When PdPtS4 (Pca21) (on the lattice of PdPtSe4) is calculated with DFT (r2SCAN), the average nearest-neighbor distance ⟨d<sub>NN</sub>⟩ is 2.184 angstrom and the mean S-site bond distance (CN = 4) is 2.501 angstrom.
When Cu<sub>3</sub>Al<sub>5</sub> (C2/m) is calculated with MVS, the calculated bandgap energy is 0.00 eV.
We ran hybrid DFT (HSE06) on CuGe<sub>2</sub>As<sub>3</sub> (Cc) (at a pressure of 0.5 GPa) and found that its calculated minimum direct energy gap is 0.184 eV.
When Au<sub>7</sub>Ge (Fm-3m) is calculated with DFT (r2SCAN) (remark: doubtful), the DOS near E<sub>F</sub> (about ±0.2 eV) is 0.299 states/eV per atom.
When PNO2F6 (C2/m) (+1% biaxial strain in the (001) plane) is calculated with r2SCAN+D3(BJ), the strain energy is -0.328 meV/atom and the average of the two in-plane principal stresses (tension taken as positive) is 0.393 GPa.
We ran mTASK on PtZn<sub>2</sub>Sn (P6<sub>3</sub>/mmc) (remark: doubtful: the k-mesh, or the interpolation on it, may be too coarse) and found that its DOS near E<sub>F</sub> (about ±0.2 eV) is 0.185 states/eV per atom.
When MnFe<sub>8</sub>Ni<sub>3</sub> (Pmmm) is calculated with WC, the DOS near E<sub>F</sub> (about ±0.4 eV) is 1.133 states/eV per atom, the degree of spin polarisation around E<sub>F</sub> is -29.34 % and the largest single-site spin moment (m<sub>max</sub>) is 2.818 μB.
When NbPdAg (I4mm) is calculated with MACE-MPA-0 (machine-learned potential) (remark: without LO-TO splitting), the top zone-centre optical mode is 193 cm-1.
We ran DFT (LDA) on CoCuAgAl<sub>3</sub> (I4/mmm) and found that its DOS near E<sub>F</sub> (about ±0.4 eV) is 0.380 states/eV per atom.
We ran DFT (r2SCAN) on ZnPbHg<sub>6</sub>Se<sub>8</sub> (Pm) and found that its cell volume per atom is 29.7 Å3/atom.
We ran MACE-MPA-0 (machine-learned potential) on Ta<sub>2</sub>MoCo<sub>9</sub> (R3m) and found that its elastic constant C<sub>44</sub> is 94.06 GPa, its polycrystalline Poisson's ratio ν (Hill average) is 0.298, its polycrystalline longitudinal sound velocity is 5.745 km/s, its transverse sound velocity v<sub>t</sub> of the polycrystalline aggregate is 3.083 km/s and its Θ<sub>D</sub> (elastic) is 448.1 K.
We ran PET-MAD-S 1.6 (machine-learned potential) on NbSbO<sub>5</sub> (P4/nmm) (constrained to the NbVO<sub>5</sub> lattice) and found that its K<sub>0</sub> is 101 GPa.